{"formula": "Sc₄SeTe", "sg": "Cmcm", "xc": "DFT-r2SCAN", "mean Se–neighbor distance (9 nearest neighbors) [angstrom]": 2.919}
{"formula": "Hf₄SSeZr₂", "sg": "Amm2", "xc": "DFT-r2SCAN", "mean Se–neighbor distance (9 nearest neighbors) [angstrom]": 2.808}